Simulation summary

crystal; symmetry; case; theory; remark; result
cubic ScNbCo4; F-43m, No. 216; neutral O in an interstitial position, calculated in a cell of 24 atoms; r2SCAN; -; greatest distance moved by any host atom 0.431 Å
(001)-oriented monoclinic Sr2TaN3 surface; C2/c, No. 15; film thickness 12.5 Å; PBEsol; -; surface energy per unit area 0.9 J/m²
(11-20)-oriented trigonal Zr2N2S surface; P-3m1, No. 164; film thickness 3.6 Å; HSE06; -; electron affinity χ 3.5 eV
rhombohedral Cd4ZnO5; R3m, No. 160; -; PBEsol; -; "isotropic shear modulus μ (Hill approximation) 17.49 GPa; VRH Young's modulus 49.79 GPa; stiffness matrix element C11 133.1 GPa; stiffness matrix element C12 87.39 GPa; stiffness matrix element C13 91.58 GPa; stiffness matrix element C33 178.1 GPa"
monoclinic Ag2CdSnS2Se2; C2, No. 5; neutral Ag-site vacancy, 32-atom cell, chemical potentials of the pure elements; HSE06; doubtful: it includes the strain energy of another functional's geometry; defect formation energy 1.5 eV
La2Fe3; P-3m1; -; PBEsol; -; minimum optical phonon frequency ω_min at the Γ point (imaginary modes negative) 39.45 cm-1
Ge3Bi2Te6; Cm; -; r2SCAN; -; mean density of states in a window of roughly ±0.4 eV centred on E_F 0.264 states/eV per atom
tetragonal BaSr3S4; P4/mmm, No. 123; -; PBEsol; -; bulk modulus 51 GPa